Simulation summary

r2SCAN+rVV10 gives ordered In₀.₈₇₅Al₀.₁₂₅As (C2) a volume of 27.3 A^3/atom.